crystal, symmetry, system, method, remark, result
Ca3Al4Sn2, "P31m, No. 157", "neutral calcium on the tin site (Ca(Sn)), 54-atom cell, from the pure elements", hybrid DFT (HSE06), doubtful: it includes the strain energy of another functional's geometry, formation energy 2.6 eV
WIrCo2, Cmcm, -, DFT (r2SCAN), -, cell parameter a 5.294 angstrom; b lattice parameter 9.010 angstrom; c-axis length 4.216 angstrom; crystallographic density Dx 16.31 g/cm³; average distance from each atom to its closest neighbor 2.540 angstrom; shortest interatomic distance 2.532 angstrom
CaLa3Se4, "Cmmm, No. 65", -, DFT (LDA), -, density of states within about 0.4 eV of the Fermi energy 0.454 states/eV per atom
ScRu4Sn3, I4/mmm, "(100) surface, 11.2 Å film", SOGGA, -, density of states within about 0.2 eV of the Fermi energy 0.665 states/eV per atom
Nb4NiCu3, "Pmm2, No. 25", -, DFT-PBEsol, -, density of states within about 0.4 eV of the Fermi energy 0.713 states/eV per atom
CoCuAl5, R3m, -, DFT (r2SCAN), -, atomic volume 14 Å³ per atom
Gd2Sn2O7, Fd-3m, "Cl substituting for O (next to 4 Gd), 1 in 28", hybrid DFT (HSE06), -, computed E_LUMO − E_HOMO 0.000 eV
TaMo8(1 1 0), "I4/mmm, No. 139", 20.0 Å film, DFT (r2SCAN), -, density of states within about 0.2 eV of the Fermi energy 0.632 states/eV per atom